Simulation summary

Within rev-vdW-DF2, the reaction Si2Cl6* → 2 SiCl3* on Si-terminated CoSi2(111) precovered with 2.7 (EtCp) per nm² (1.49 nm² cell) (remark: this method missed its lab check on clean surfaces' barriers; only an estimate, as no saddle converged) is found to have an activation barrier from the adsorbed reactant of 2.67 eV and an energy of the transition state relative to the gas-phase reactant of 2.24 eV.
Within RPBE//rev-vdW-DF2, the reaction Ru(hfac)2(CO)2* → Ru(hfac)2(CO)* + CO* on Ru(0001) precovered with 3.8 NH per nm² (1.59 nm² cell, hfac: hexafluoroacetylacetonate) (remark: the reactant is unbound in this method, so this means little) is found to have an activation barrier from the adsorbed reactant of 0.03 eV.
the decomposition of surface-bound MoOCl$_{3}$ to surface-bound MoOCl$_{2}$ and Cl on Mo(110) with 14.3 coadsorbed Zn atoms per nm² (slab cell with a surface area of 1.12 nm²) was studied in optB88-vdW//rev-vdW-DF2 (remark: the same calculation in rev-vdW-DF2 missed its lab check on clean surfaces' barriers), where its activation barrier from the adsorbed reactant equals 0.23 eV, its energy of the transition state relative to the gas-phase reactant equals -1.66 eV and its energy of the transition state less that on the clean surface, both relative to the gas equals 3.44 eV.
Within r2SCAN+rVV10//rev-vdW-DF2, dissociation of adsorbed cyclo[CCH(O)CH$_{2}$CH$_{2}$CHCHCH$_{2}$CH$_{2}$] into cyclo[CCH(O)CH$_{2}$CH$_{2}$CCHCH$_{2}$CH$_{2}$]* and H* on Rh(100) (remark: the same calculation in rev-vdW-DF2 missed its lab check) is found to have an activation barrier from the adsorbed reactant of 0.24 eV.